Simulation summary

optB88-vdW//rev-vdW-DF2 gives the reaction Ru(cymene)(chd)* → Ru(cymene)* + chd* on Ru(10-15) precovered with 5.9 CO per nm² (1.69 nm² cell, chd: 1,3-cyclohexadiene, cymene: p-cymene) (remark: the same calculation in rev-vdW-DF2 missed its lab check on clean surfaces' barriers; any barrier to entering the layer is left out) an E_a,app (from the gas-phase reactant) of -3.66 eV. RPBE//rev-vdW-DF2 predicts that the CH3CH2I* → CH3CHI* + H* step on iridium(111) carrying 2.5 preadsorbed N,N'-dimethylacetamidinate (Me-amd) ligands per nm² (1.61 nm² cell, Me-amd: N,N'-dimethylacetamidinate) (remark: any barrier to entering the layer is left out) has an E_a,app (from the gas-phase reactant) of 2.21 eV. r2SCAN+rVV10//rev-vdW-DF2 gives H abstraction, Mo((CH3)3CN)2(N(CH3)2)2(ads) → Mo((CH3)3CN)2(CH3NCH2)(N(CH3)2)(ads) + H(ads), on Mo(321) with 7.8 O atoms/nm² preadsorbed (slab area 1.67 × 10⁻¹⁴ cm² per cell) (remark: the same calculation in rev-vdW-DF2 missed its lab check on clean surfaces' barriers; the layer rearranges into a higher form than its reference, and a lower one may exist) an E_a,app (from the gas-phase reactant) of -2.44 eV. rev-vdW-DF2 predicts that the reaction HI* → H* + I* on Rh(111) precovered with 1.9 (EtCp) per nm² (slab area 1.57 × 10⁻¹⁴ cm² per cell) (remark: this method missed its lab check on clean surfaces' barriers; any barrier to entering the layer is left out; the saddle is mainly another motion than the bond's breaking) has an E_a,app (from the gas-phase reactant) of -0.47 eV.